Calculated properties

Task: estimate the B2GP-PLYP-D3(BJ)//ωB97X-D3(BJ) result for the gas-phase dissociation Ir(CO)(PMe3) → Ir(CO) + PMe3 (remark: not checked against measurements).
Answer: 0 K bond dissociation energy 2.51 eV

Task: estimate the PBE0-D3(BJ)//ωB97X-D3(BJ) result for the gas-phase ion-pair formation e⁻ + Hdmpd → CH3C(CH)CH3⁺ (rearranged) + CH3CCH2⁻ + e⁻ (parent molecule: 2,4-dimethyl-1,3-pentadiene) (remark: not checked against measurements).
Answer: 0 K thermochemical threshold energy 11.20 eV

Q: What does LAK on r²SCAN geometries give for the nearest metal to an H on metal at an O vacancy holding one H (charge -1; with two electrons trapped on metals) in amorphous In-Ga oxide (In:Ga = 1:5) (remark: such values missed their lab check; a learned potential made the glass; some sites include a lasting rearrangement of the glass; most sites are probably less stable than at charge +1)?
A: The magnitude of the ⁷¹Ga quadrupole coupling constant C_Q, averaged over 6 sites where the metal is Ga is 19.3 MHz, the lowest absolute value of e²qQ/h (C_Q) for ⁷¹Ga among 6 such sites occupied by gallium is 8.6 MHz, the absolute ⁷¹Ga C_Q (highest of 6 sites where that metal is Ga) is 30.6 MHz and the 1σ scatter in the magnitude of C_Q(⁷¹Ga) over 6 sites occupied by Ga is 7.3 MHz.

Task: estimate the r²SCAN+rVV10 result for I41/amd TiO2 (anatase) as a freestanding (101) slab 5 cation layers thick (bare) (remark: not checked against measurements).
Answer: mean surface M–(μ_2-O) bond distance 1.83 Å, Bader partial charge averaged over surface oxygen atoms bridging 2 cations -1.03 e, mean surface M–(μ_3-O) bond distance 1.97 Å and Bader partial charge averaged over surface oxygen atoms bridging 3 cations -1.21 e

Q: What does scalar-relativistic r²SCAN give for an isolated pair of neutral As and Nb atoms (lowest electronic state found, the interaction energy over the bare nuclei's repulsion) (remark: not checked against measurements)?
A: The V(r)/[Z₁Z₂e²/(4πε₀r)] at a separation of 1.3 Å is 0.00288, the V(r)/[Z₁Z₂e²/(4πε₀r)] at a separation of 1.4 Å is 0.00195, the V(r)/[Z₁Z₂e²/(4πε₀r)] at a separation of 1.5 Å is 0.00128, the V(r)/[Z₁Z₂e²/(4πε₀r)] at a separation of 1.6 Å is 0.000785, the V(r)/[Z₁Z₂e²/(4πε₀r)] at a separation of 1.8 Å is 0.000101 and the V(r)/[Z₁Z₂e²/(4πε₀r)] at a separation of 2 Å is -0.000234.

Q: What does r²SCAN+rVV10 give for the reaction [C4H12NSi]* + Mo(CO)6 → [C4H12NSi]Mo(CO)5* + CO at a full inhibitor layer of bis(dimethylamino)dimethylsilane (bound by SiMe2(NMe2)2 + H* → SiC4H12N* + C2H7N; 1.8 per nm²) on amorphous Al2O3 with 7.2 OH/nm² (1.11 nm² cell) (remark: not checked against measurements; an unconfirmed saddle; one patch of a glass that a learned potential made; the slab has a lower form)?
A: The ΔE‡ relative to the separated reactants is 1.35 eV and the activation barrier from the adsorbed state is 1.89 eV.

Task: estimate the rev-vdW-DF2 result for 3-layer WS2 with AbA BcB CaC stacking (sites lettered from the bottom, anions in capitals, doped by two symmetric gates, carriers at 300 K, atoms held fixed) (remark: not checked against measurements; rough if the carriers fill a light pocket).
Answer: Fermi level relative to the valence band maximum at a hole density of 3×10¹³ cm⁻² -91 meV, Fermi level relative to the valence band maximum at a hole density of 1×10¹³ cm⁻² -20 meV, Fermi level relative to the valence band maximum at a hole density of 0.3×10¹³ cm⁻² 23 meV, height of the Fermi level above the bottom of the conduction band at 0.3×10¹³ electrons per square centimeter -79 meV, height of the Fermi level above the bottom of the conduction band at 1×10¹³ electrons per square centimeter -46 meV and height of the Fermi level above the bottom of the conduction band at 3×10¹³ electrons per square centimeter -12 meV

Task: estimate the ωB97M-V//ωB97X-D3(BJ) result for the dissociation of BiF3⁻ into BiF2 and F⁻ in the gas phase (remark: not checked against measurements).
Answer: E_diss at 0 K 2.59 eV

Q: What does harmonic transition-state theory on r²SCAN+rVV10//rev-vdW-DF2 give for the reaction Al(CH3)2Br* → Al(CH3)2* + Br* on Al-terminated Al3Ti(110) (remark: the same calculation in rev-vdW-DF2 missed its lab check on barriers; an adsorbate has partly split; only an estimate, as no saddle converged)?
A: The log10(kf/s⁻¹) at 200 °C is 13.0, the log10(kf/s⁻¹) at 300 °C is 13.1 and the log10(kf/s⁻¹) at 400 °C is 13.1.

Q: What does PBE0-D3(BJ) on r²SCAN+rVV10 geometries give for one Ne atom in amorphous SiBCN with 8% H (modelled as Si28B24N54C8H10) (at one cell's bottleneck, in a ring of 3 Si, 4 B, 1 C and 6 N atoms, centred 1.41 Å from the nearest atom of the undisturbed glass, closest contact Ne to H 1.88 Å) (remark: not checked against measurements; the glass is a bond-switching model)?
A: The energy barrier for permeation from the gas phase to the highest saddle point on the most favourable path through the glass is 0.89 eV and the diffusion barrier (highest point on the lowest-barrier path through the glass, relative to the lowest-energy site) is 0.98 eV.

Q: What does r²SCAN give for hydrogen-occupied oxygen vacancy (one H) in a-In-Ga-Zn-O, metal atomic ratio In:Ga:Zn = 2:1:1 (charge -1, with H bonded to Zn at 1.64 Å, Zn at 1.73 Å, and 2.67 Å from the nearest O) (remark: a learned potential made the glass; this method's wavenumbers just missed their lab check)?
A: The wavenumber of the stiffest harmonic H mode is 1691 cm^-1 and the H Bader charge is -0.47 e.

Task: estimate the PBEsol on HSE06 geometries result for a Mn-for-Ga substitution in beta-gallia (C2/m) (charge +1, spin 3/2, on the Ga site with 6 O at a mean 2.00 Å, about Cs symmetry, nucleus: O with 3 Ga at 1.89 to 2.13 Å and 1 Mn at 1.92 Å, 1.92 Å from the atom with the most spin) (remark: the sign means little, as η is near 1).
Answer: ¹⁷O CQ 2.62 MHz

Task: estimate the LAK on r²SCAN geometries result for an In atom (bonded to 6 O; 3.58 Å from the defect) at an O vacancy holding one H (charge +1; as H on metal; the missing O was bonded to 1 In and 2 Zn; nearest metals Zn at 1.9 Å, In at 2.0 Å, Zn at 2.0 Å, In at 3.2 Å and Zn at 3.3 Å) in non-crystalline In-Zn oxide of metal composition In:Zn = 1:2 (remark: such values missed their lab check, which had only other elements; a learned potential made the glass).
Answer: ¹¹⁵In NMR quadrupolar coupling parameter C_Q 128 MHz

Task: estimate the r²SCAN+rVV10 result for TiO2 (anatase, 8 f.u.) with La on 2 of the Ti sites and F on 2 of the O sites (lowest arrangement found, stress-free, space group P-1) (remark: not checked against measurements; the anatase cell is partly reconstructed).
Answer: calculated bandgap energy 2.85 eV

Q: What does ωB97M(2) with measured sublimation enthalpies give for the reaction WBr5(g) → W(s) + 5/2 Br2(g) (remark: the same calculation in ωB97M-V missed its lab check)?
A: The ΔHr at 298 K is 3.44 eV.

Task: estimate the DLPNO-CCSD(T)/CBS//B3LYP-D4 plus ωB97M-V/SMD solvation with no outer waters and a literature proton hydration energy result for [MoO2F3(H2O)]⁻ = [MoO2F3(OH)]²⁻ + H⁺ (aqueous) (remark: the same calculation in ωB97M-V/SMD missed its lab check; the method's mean absolute error on like measurements is 4.4 log units).
Answer: pKa (25 °C) 12.2

Task: estimate the detailed balance with unit sticking on optB88-vdW//rev-vdW-DF2 result for CH3C(CH2)OH/Rh(111) (remark: the same calculation in rev-vdW-DF2 missed its lab check on binding energies).
Answer: log10(kd/s⁻¹) for desorption at 200 °C 4.1, log10(kd/s⁻¹) for desorption at 300 °C 6.5 and log10(kd/s⁻¹) for desorption at 400 °C 8.1

Q: What does r²SCAN give for cubic germanium (Fd-3m) (in tension along [221], other stresses relaxed)?
A: The volumetric strain at a tensile strain of 15% is 10.1 %, the volumetric strain at a tensile strain of 17.5% is 11.4 %, the volumetric strain at a tensile strain of 20% is 12.1 %, the volumetric strain at a tensile strain of 22.5% is 13.2 %, the volumetric strain at a tensile strain of 25% is 13.8 % and the volumetric strain at a tensile strain of 27.5% is 19.7 %.

Q: What does HSE06 give for a near-interfacial V_O center in the SiO2 (amorphous)/β-Ga2O3(-201) stack (1.0 Å into the β-Ga2O3 from interface 1, total charge 0, reaction: the O vacancy + H2 → 2 H on its cations) (remark: one path at one site in one model; a lower spin state wasn't relaxed; not checked against measurements)?
A: The initial-state energy on the reaction path, measured from the bare neutral site and isolated H2 is 2.53 eV and the ΔEFS vs. neutral site + H2(g) is -1.27 eV.

Q: What does r²SCAN+rVV10 give for one platinum atom on an unsupported GaS monolayer with one sulfur vacancy on the upper side (at the transition state for passing through) (remark: the path crosses beside the opening)?
A: The out-of-plane position relative to the sheet center plane is -1.38 Å, the net Bader charge of Pt is -0.38 e, the Hirshfeld spin population of Pt, N↑ − N↓ is 0.00 Bohr magnetons, the total magnetisation is 0 Bohr magnetons, the closest Pt–Ga distance is 2.38 Å and the closest Pt–S distance is 2.38 Å.

Task: estimate the r²SCAN + one-dimensional multiphonon theory with HSE06 coupling result for Fe in an interstitial position in 4H-silicon carbide (P6_3mc) (net spin 3 μB at charge +1 and 2 μB at charge 0, in a metastable form at charge +1) (remark: the carrier changes its orbital on the way; from an extrapolated curve; other routes probably dominate; such values missed their lab check badly, and real capture can be far faster).
Answer: electron-capture cross section of the +1 charge state at 300 K, direct multiphonon process 2.1e-20 cm² and direct NMP hole capture cross section, 300 K, charge state 0 2.5e-19 cm²

Task: estimate the harmonic transition-state theory on RPBE//rev-vdW-DF2 result for the elementary step SiH3I* → SiH3* + I* at the Ni/Si-terminated (111) surface of NiSi (remark: the saddle is mainly another motion than the bond's breaking).
Answer: log₁₀(k_−1/s⁻¹), reverse step, per site with θ = 1 for each reacting adsorbate, T = 300 °C -2.8 and reactive sticking coefficient at 300 °C (log10) -8.2

Task: estimate the transition-state theory on rev-vdW-DF2//r²SCAN+rVV10 result for (1-ethyl-1,4-cyclohexadiene)(ethylbenzene)ruthenium adsorbed on a full inhibitor layer of ethanol (bound by EtOH → C2H5O* + ½ H2; 5.7 per nm²) on bare Ru(0001) (1.57 nm² cell, gas at 10 Pa) (remark: not checked against measurements; with estimated vibrations).
Answer: log10 θ_mol,eq (fractional, non-reactive) at 250 °C -9.6

Q: What does TASK give for tungsten on the indium site with added hydrogen near the interface of a-Al2O3 on a-In3GaZn2O8 (2.5 Å into the amorphous In3GaZn2O8 from interface 1) (remark: one site in one model; one charge is only metastable; the glass itself may hold the carrier; includes a wider rearrangement of the stack; its depth differs with its charge; the same calculation in HSE06 missed its lab check)?
A: The defect level (+4/+2) above EV of a-In3GaZn2O8 is 2.21 eV.